DFT results

[GGA-PBEsol] Cu2TiPd in P4/mmm, cell parameters taken from Cu2ZrPd: calculated band gap = 0.00 eV